PBE0-D3(BJ) on r2SCAN+rVV10 geometries gives the reaction Si-O + NH3 → Si-NH2 + H-O of one molecule with one Si-O bond in Y2Si2O7 (amorphous) (for one 1.61 Å Si–O bond chosen for a low-energy transition state, attacked Si bonded to 4 O, leaving O bonded to 1 Si and 2 Y at 120° and 130° to that bond) (remark: barely checked against measurements; a learned potential made the glass; other bonds change too; probably about 0.2 eV too low, to judge by coupled cluster on molecules; the search is unsure in glasses with a metal; the attacked bond doesn't fully break; a higher saddle may lie on the way) an ETS (vs. free gas + empty glass) of 0.67 eV. r2SCAN on HSE06 geometries gives Y on Hf's site next to Y on Hf's site in HfO2 (space group Pca21) (charge -1, spin 1/2, about C1 symmetry, nucleus: O with 3 Hf at 2.05 to 2.28 Å, 2.37 Å from the atom with the most spin) (remark: this charge is never the stable one; the electron may be partly the host's own; in a test radical the isotropic part was over 25% off the all-electron value) a ¹⁷O isotropic hyperfine coupling constant of -46.8 MHz and an anisotropic part b of the ¹⁷O hyperfine interaction (A∥ = a_iso + 2b) of -43.8 MHz. r2SCAN gives a Si dangling bond (backed by two O and one Si) with added SH near the interface of SiO2 on Si0.75Ge0.25(110) strained to Si (1.4 Å into the amorphous SiO2 from interface 1) (remark: one site in one model; the site was built around H, so may be tight; a lower structure may be missing; its depth differs with its charge; not checked against measurements) a passivation reaction energy (negative if exothermic) exchanging atoms with orthorhombic S8 and H2 molecules (Fermi level at mid-gap of Si0.75Ge0.25) of -1.68 eV and a defect passivation reaction energy from H2S evolving 1/2 H2, exothermic negative, EF at midgap of Si0.75Ge0.25 of -1.39 eV. RPBE//rev-vdW-DF2 gives the surface reaction OH(ads) → H(ads) + O(ads) on Al/Ru-terminated RuAl(110) a transition-state energy relative to the adsorbed reactant of 0.87 eV. HSE06 gives vanadium replacing tin in rutile tin(IV) oxide (charge 0, spin 1/2, about D2h symmetry, nucleus: O with 1 V at 1.95 Å and 2 Sn at 2.10 Å, 1.95 Å from the atom with the most spin, mean of 2 alike) a l = 1 component of the spin population in the atom's PAW sphere of -0.021 electrons. HSE06-D3(BJ)//r2SCAN+rVV10 with a ωB97M-V cluster correction predicts that the etch step (*O)SiF3 + HF(g) → *OH + SiF4(g) (HF breaking the last Si-O back bond; once the site has reacted with 2 HF) on amorphous SiO2 with 4.1 F per nm² (at the Si that starts bonded to F at 1.56, F at 1.57, F at 1.57 and O at 1.60 Å, whose 1.60 Å bond breaks, 1.45 nm² cell) (remark: r2SCAN+rVV10 missed its lab check on barriers; one patch of a glass that a learned potential made; one site of one small amorphous model; the surface is metastable, as it has a lower form) has an energy barrier from the adsorbed reactants to the transition state of 1.16 eV, a barrier height relative to the separated reactants of 0.82 eV and an Ea,rev (from adsorbed products) of 1.18 eV. LAK on r2SCAN geometries predicts that a Zn atom (bonded to 4 O; 2.67 Å from the defect) at interstitial H (charge -1; as a hydroxyl; nearest metals Zn at 2.4 Å, Ga at 2.5 Å, In at 2.6 Å, Zn at 2.7 Å and Zn at 2.7 Å) in a-InGaZnO (In:Ga:Zn = 1:4:1) (remark: such values missed their lab check; a learned potential made the glass; it may ionize in a larger cell; metals trap two of the electrons, and in HSE06 such forms are almost never as stable as charge +1) has a ⁶⁷Zn NMR quadrupolar coupling parameter C_Q of 32.0 MHz. HISS + one-dimensional multiphonon theory with HSE06 coupling predicts that the silicon–fluorine complex (Si_C–F_i) in 4H-carborundum (C(h) site, total magnetization 1 μ_B (q = 0) and 0 μ_B (q = -1)) (remark: one charge is never the lowest (negative U); from an extrapolated curve; other routes probably dominate; such values missed their lab check badly, and real capture can be far faster) has a direct non-radiative multiphonon capture cross-section for holes at room temperature, defect initially in charge state -1 of 3.2e-15 cm². HSE06 gives an O dangling bond (backed by one Si) with added CH3 near the interface of SiO2 on the polar faces of 4H-SiC (3.3 Å into the amorphous SiO2 from interface 1, the Si face, (0001), of 4H-SiC against SiO2) (remark: one site in one model) a total spin magnetization in charge state +2 of 0.00 μ_B. HSE06 predicts that the oxygen–sulfur complex (O_N–S_N) in boron nitride (space group F-43m) (charge +1, spin 1/2, about Cs symmetry, nucleus: O with 3 B at 1.54 to 1.55 Å, part of the defect, 2.11 Å from the atom with the most spin) (remark: this charge is never the stable one) has a smallest-magnitude principal value of the ¹⁷O hyperfine tensor of -194 MHz, a ¹⁷O A-tensor eigenvalue of intermediate magnitude of -195 MHz, a ¹⁷O HFC principal value Aii (greatest in magnitude) of -224 MHz and a core contribution to the ¹⁷O Fermi contact term of 4.25 MHz. HISS predicts that gold replacing gallium (Au_Ga) in monoclinic gallia (6-fold O-coordinated Ga site, mean distance 2.00 Å, total magnetic moment 0 μB for q = 0 and 1 μB for q = -1) (remark: the host also self-traps holes; such barriers missed their lab check, and real ones can be far lower) has a Marcus barrier for hole capture in charge state -1 of 0.84 eV. r2SCAN predicts that the carbon–magnesium complex (C_O–Mg_Al) in alpha-aluminium oxide (q = +1) has a Q_O (Bader, single atom at r = 3.4 Å from the defect centre) of -1.67 e, a Q_O (Bader, single atom at r = 4.7 Å from the defect centre) of -1.67 e, a Q_O (Bader, single atom at r = 4.8 Å from the defect centre) of -1.67 e and a Q_Al (Bader, single atom at r = 4.8 Å from the defect centre) of 2.50 e. PBEsol ΔSCF on r2SCAN+rVV10 geometries gives a Cl atom (bonded to W, and to Co of the surface) of intact adsorbed WCl5 on adsorbate-free Co (0001) facet (areal coverage of 1.19 per square nanometer) (remark: not checked against measurements) a Cl 2p3/2 binding energy shift relative to Cl bonded to H in gas-phase HCl (work function of the adsorbate-free surface added) of -3.47 eV. r2SCAN on r2SCAN+rVV10 geometries gives one Kr atom in Zr2Al2O7 (amorphous) (remark: not checked against measurements; a learned potential made the glass; in some cells the gas only turns or shifts at the saddle, or a lower path may be missing, or what the saddle joins is unconfirmed, or the barrier is only a lower bound for its path) a permeation energy barrier ΔE_perm (top of the easiest pathway through the glass, with the free gas as zero), median value for 5 cells of 6.66 eV and a median of ETS − E_min for diffusion over 5 cells (TS: highest point of the easiest path through the glass, min: lowest-energy site) of 4.44 eV. RPBE//rev-vdW-DF2 gives H transfer from adsorbed CH3CH2OH to the surface, leaving adsorbed CH2CH2OH, on Ru(0001) already bearing 1.9 MeCp ligands per square nanometer (A = 1.59 nm²) (remark: not checked against measurements) a reaction energy at infinite separation of the adsorbed species of 0.12 eV. RPBE predicts that diffusion of the Si vacancy along the (112)[1-10] symmetric tilt grain boundary in C11b MoSi2 (remark: not checked against measurements) has an energy of the defect at the boundary minus that of the same defect in bulk MoSi2 of -1.33 eV. r2SCAN gives B on Ga's site next to Ca on Ga's site in wurtzite GaN (space group P63mc) (net spin 1 μB at charge 0 and 0 μB at charge -1) (remark: from an extrapolated curve; such values missed their lab check) a Franck–Condon shift dFC in charge state 0, from the geometry of charge state -1 of 0.48 eV and a S (q = 0, from the q = -1 geometry) of 13. r2SCAN+rVV10 gives monoclinic (P21/c) HfO2 with Sc on 3.12% of the cation sites and P on 3.12% of the cation sites (stress-free, one quasi-random Hf30ScPO64 cell) an average low-frequency dielectric constant at constant strain of 16.9, a minimum principal static dielectric constant (clamped, constant strain) of 14.5, an intermediate principal static dielectric constant (strain-clamped) of 17.3 and a largest eigenvalue of the static dielectric tensor at fixed strain of 18.9. DD-PBE0 on HSE06 geometries predicts that the calcium–vacancy complex (Ca_Al–V_N) in 2H-aluminium nitride (charge -1, spin 1/2, about C1 symmetry, nucleus: N with 4 Al at 1.87 to 1.93 Å, 4.84 Å from the atom with the most spin) has a ¹⁴N isotropic hyperfine coupling constant of 19.3 MHz, an axial part b of the ¹⁴N hyperfine interaction (A∥ = a_iso + 2b) of 1.64 MHz, a ¹⁴N quadrupole coupling constant e²qQ/h of 0.17 MHz and a Voronoi spin population of the atom of 0.041 electrons. HSE06//r2SCAN+rVV10 gives the reaction NH3(g) → N(surface) + 3/2 H2(g) on InP(110) surface carrying 4.1 adsorbed nitrogen atoms per nm², with no adsorbates beforehand (cell area 1.47 nm²) (remark: r2SCAN+rVV10 missed its lab check on metals; a rebuilt layer, which a real surface needn't reach) a mean energy of reaction for building up this coverage from zero of 1.41 eV. transition-state theory on HSE06-D3(BJ)//r2SCAN+rVV10 gives the reaction CH4(g) → CH3* + H* (dissociative adsorption; CH3 goes to the In rest atom and H to the In adatom) at an adatom and the nearest rest atom (bare In and bare In) on clean InN(0001) with a 2×2 In-adatom reconstruction (surface supercell of 1.30 nm²) (remark: r2SCAN+rVV10 missed its lab check on barriers; its electronic state is in doubt; the path was followed in a higher electronic state; the surface has already gained unpaired spins) a log10 k (s⁻¹) for barrier crossing from the adsorbed state, 400 °C of -0.8, a log10 k (s⁻¹) for barrier crossing from the adsorbed state, 550 °C of 1.4 and a log10 k (s⁻¹) for barrier crossing from the adsorbed state, 700 °C of 3.0. r2SCAN+rVV10 gives the polar Pca2₁ phase of ZrO2 with 12.5 cat.% Sc and compensating vacancies on 3.12% of O sites ((001) layer biaxially strained by +2%, one Zr28Sc4O62 quasirandom cell, no configurational averaging) (remark: the polar phase is strongly distorted) an effective number of nearest neighbors of Sc of 6.0, an average bond length of Sc of 2.143 angstrom, an effective number of nearest neighbors of Zr of 6.4, an average bond length of Zr of 2.148 angstrom, an effective number of nearest neighbors of O of 3.3 and an average bond length of O of 2.149 angstrom. PBEsol on HSE06 geometries gives ruthenium replacing indium (Ru_In) in bixbyite indium sesquioxide (charge +1, spin 1, on the In site with 6 O at a mean 2.18 Å, about Ci symmetry, nucleus: In with 6 O at 2.12 to 2.22 Å, 3.83 Å from the atom with the most spin, mean of 2 alike) (remark: the isotropic part lacks core polarization) a ¹¹⁵In isotropic hyperfine constant of 8.61 MHz and a ¹¹⁵In dipolar hyperfine coupling T (A∥ = A_iso + 2T) of 0.53 MHz. DD-PBE0 on HSE06 geometries gives rhodium replacing zinc (Rh_Zn) in wurtzite zinc monoxide (charge +1, spin 1, about C3v symmetry, nucleus: O with 3 Zn at 2.01 Å and 1 Rh at 2.07 Å, 2.07 Å from the atom with the most spin) a ¹⁷O isotropic hyperfine coupling constant of -0.36 MHz, an anisotropic part b of the ¹⁷O hyperfine interaction (A∥ = a_iso + 2b) of 1.42 MHz, an eQV_zz/h at the ¹⁷O nucleus of -3.39 MHz and a Voronoi spin population of the atom of -0.002 electrons. PBEsol ΔSCF on r2SCAN+rVV10 geometries gives a C atom (in C8H20N2OTa; bonded to 3 H and C; one of 5 alike) of the adsorbed product of the step O-Ta(NtBu)(NEt2)2* + H2O → O-Ta(NtBu)(NEt2)(OH)* + HNEt2 (earlier: Ta(NtBu)(NEt2)3 binds at O-H and loses NEt2 as HNEt2) on InGaZnO4 (amorphous, 6.9 surface OH per nm²) (areal coverage of 0.86 per square nanometer) (remark: its lab check passed, but had no case like this; one small patch, and a learned potential made the glass; the surface is metastable, as it has a lower form; the product may have lower forms) a C 1s binding energy (referenced to the vacuum level of the adsorbate-free surface, calibrated to one measured line) of 289.06 eV. HISS predicts that the F dopant at the O site of amorphous In-Ga-O with cation ratio In:Ga = 1:2 (site: O, original bonds: O–Ga 1.86 Å, O–Ga 1.87 Å, O–Ga 2.06 Å) (remark: a learned potential made the glass; not checked against measurements; one site in one model) has a Fermi level, counted upwards from the conduction band minimum, at which the ion takes two electrons and parts into a neutral O vacancy and a distant ion (charge +1) of 0.47 eV. r2SCAN-D4//ωB97X-D3(BJ) predicts that gaseous WCp(CO)2 (name: dicarbonyl(cyclopentadienyl)tungsten) (remark: a ground state's spin is unsure) has an electron affinity (adiabatic) of 1.81 eV. HISS gives the sulfur–fluorine complex (S_Ge–F_i) in diamond-cubic germanium (space group Fd-3m) (total magnetization (μB): 1 for q = 0, 0 for q = -1) (remark: one charge is never the lowest (negative U); it has rearranged away from the named sites; from an extrapolated curve; such values missed their lab check) a Franck–Condon shift dFC in charge state -1, from the geometry of charge state 0 of 0.42 eV. HSE06 + a hydrogenic model with r2SCAN's band mass gives lithium at an interstitial site (Li_i) in 2H-molybdenum(IV) selenide (remark: a lower state may be missing; this method missed its lab check) a (+/0) charge transition level above the VBM of 1.36 eV and a donor ionization energy (+/0) of 0.05 eV. harmonic transition-state theory on rev-vdW-DF2 predicts that the reaction Ir(MeCp)(chd)* + O* → Ir(cyclo[C(CH2)CHCHCHCH])(chd)* + OH* on Ir(211) precovered with 7.7 O per nm² (1.82 nm² cell, chd: 1,3-cyclohexadiene) (remark: this method missed its lab check on clean surfaces' barriers; an adsorbate's ring lies on the surface, and has nearly left its metal; an adsorbed state may be short-lived; the barrier may be too low, as DFT didn't follow the whole path; may be too fast, as any rise to the separated fragments isn't counted) has a log10 of the forward rate coefficient in s⁻¹ per surface site at 200 °C, for unit coverages of the reactants of 4.8, a log10 of the forward rate coefficient in s⁻¹ per surface site at 300 °C, for unit coverages of the reactants of 6.1 and a log10 of the forward rate coefficient in s⁻¹ per surface site at 400 °C, for unit coverages of the reactants of 7.0. RPBE//rev-vdW-DF2 predicts that the reaction Ni(CH2CHCH2)(Cp)* → Ni(Cp)* + CH2CHCH2* on Al/Ni-terminated NiAl(110) precovered with 2.1 CH3CH(CH2)CH3 per nm² (A = 0.94 nm²) (remark: the path may rise further; only an estimate, as no saddle converged; the reactant is unbound in this method, so this means little) has a transition-state energy relative to the adsorbed reactant of 1.21 eV. ωB97M-V//ωB97X-D3(BJ) gives the gas-phase protolysis Ni(dmap)2 + CH3OH → Ni(CH3O)(dmap) + Hdmap (Hdmap: 1-dimethylamino-2-propanol, dmap: 1-dimethylamino-2-propoxide) (remark: this method missed its lab check on transition metals' reaction enthalpies) a reaction enthalpy ΔHr (298 K) of 90.2 kJ mol⁻¹, a reaction free energy ΔG at 100 °C and 1 bar of 61.2 kJ mol⁻¹, a reaction free energy ΔG at 200 °C and 1 bar of 54.0 kJ mol⁻¹, a reaction free energy ΔG at 300 °C and 1 bar of 47.0 kJ mol⁻¹ and a reaction free energy ΔG at 400 °C and 1 bar of 40.0 kJ mol⁻¹.